DFT results

formula	case	functional	result
polar orthorhombic (Pca21) ZrO2 with Ba on 3.12% of the cation sites and compensating vacancies on 1.56% of the O sites	clamped to the polar phase's (001) plane at +3% biaxial strain, in its own lowest orientation, one quasi-random Zr31BaO63 cell	r²SCAN+rVV10	average Bader charge per Ba atom 1.54 e; average Bader charge per Zr atom 2.68 e; average Bader charge per O atom -1.34 e
Ba-doped antipolar orthorhombic Pbca HfO2 with 3.12% Ba on the cation sites and 1.56% charge-compensating O vacancies on the O sites	clamped to the polar phase's (111) plane at -2% biaxial strain, in its own lowest orientation, one quasi-random Hf31BaO63 cell	r²SCAN+rVV10	average Bader charge per Ba atom 1.52 e; average Bader charge per Hf atom 2.72 e; average Bader charge per O atom -1.36 e